DFT results

1. Ga4P3As [R-3m], on the lattice of In4P3As: DFT (LDA) mean density of states in a window of roughly ±0.2 eV centred on E_F 0.504 states/eV per atom
2. Ta3B2S [P63/mmc]: MACE-MPA-0 (machine-learned potential) volume per atom 13 Å^3/atom
3. CdZn2S2Se [C222], +1% biaxial strain in the (001) plane: PET-MAD-S 1.6 (machine-learned potential) volume per atom 20 Å^3/atom
4. Ga4SiO4 [I-4]: DFT-r2SCAN lowest optical-branch frequency at the BZ center (negative for an imaginary mode) 124.4 cm⁻¹, mean high-frequency relative permittivity 5.230, directionally averaged long-wavelength refractive index 2.287